[HSE06 on r2SCAN geometries] MgZnO2, Pmc2₁ phase, with 6.25% of Zn replaced by Sn (1.3 × 10^21 cm^-3), ordered alloy, periodic array of neutral dopants, at the undoped r2SCAN lattice, no spin-orbit coupling (remark: not checked against measurements): computed Ē(Sn s, gap) − E_V = 2.11 eV, computed low-energy edge of the Sn s gap level, E − E_V = 2.09 eV, computed top of the tin s level in the band gap relative to the valence band maximum = 2.13 eV, degree of filling of the Sn s level within the gap = 100 %, Sn share of the in-gap Sn s level = 32 %